DFT results

Q: What does r2SCAN+U give for a neutral vanadium monovacancy (v_V) in V2P3O10 (P21/m) (V-rich)?
A: The defect formation energy is 4.34 eV.

Q: What does r2SCAN+rVV10, against HSE06's band edges give for Cu on Ge's site in orthorhombic GeS (Pnma)?
A: The defect's deepest level, from the nearer band edge is 0.05 eV.

Task: estimate the hybrid DFT (HSE06) result for sodium hexafluoroarsenate (NaAsF6) (Fm-3m).
Answer: calculated least direct gap 8.15 eV and calculated band gap with spin-orbit coupling 8.14 eV

Task: estimate the DFT (r2SCAN) result for a (010)-oriented Ra2Nb2O7 surface (Cmcm).
Answer: ionization potential 7.19 eV

Q: What does r2SCAN+U ΔSCF, scaled to measurement give for Lu2O2(O2) (C2/m)?
A: The estimated energy of Ce³⁺'s lowest 4f-5d absorption is 2.93 eV.

Q: What does DFT (r2SCAN) give for SrCaAl4 (F-43m)?
A: The bulk modulus is 56 GPa.

Q: What does DFT (r2SCAN) give for Ca2HoTaO6 (P21/c)?
A: The density is 6.68 g/cm³ and the energy above competing phases is -1 meV/atom.

Task: estimate the hybrid DFT (HSE06) result for Cd5TeS4 (Cm).
Answer: energy of formation -0.71 eV per atom

Task: estimate the DFT (r2SCAN) result for the (21-32) surface of Mn2Al5 (P63/mmc).
Answer: surface energy 1.56 J/m²

Q: What does r2SCAN+rVV10 give for the (01-15) surface of Mg3Ag4In (R-3m)?
A: The work function is 4.06 eV.

Q: What does r2SCAN+rVV10 give for potassium tetrafluoroaluminate (KAlF4) (P21/m)?
A: The bulk modulus is 50 GPa.

Q: What does DFT (r2SCAN) give for Nd5Ge3C (P63/mcm)?
A: The volume is 25.5 Å³ per atom.